| Compound | System | Method | Remark | ¹¹⁵In quadrupolar coupling constant C_Q [MHz] | η (EFG) |
|---|---|---|---|---|---|
| low-density non-crystalline InGaZnO4 (mass density 5.53 g/cm³) | In atom (with a share of the trapped electrons; neighbours O at 2.11, 2.25 and 2.32 Å; nearest metal Ga at 3.12 Å; 3.23 Å from the defect) at interstitial H (charge -1; as a hydroxyl; nearest metals Ga at 2.3 Å, Ga at 2.4 Å, Ga at 3.0 Å, Ga at 3.0 Å and Ga at 3.1 Å) | LAK on r2SCAN geometries | such values missed their lab check, which had only other elements; a learned potential made the glass; metals trap two of the electrons, and in HSE06 such forms are almost never as stable as charge +1; includes a lasting rearrangement of the glass | 216 | 0.80 |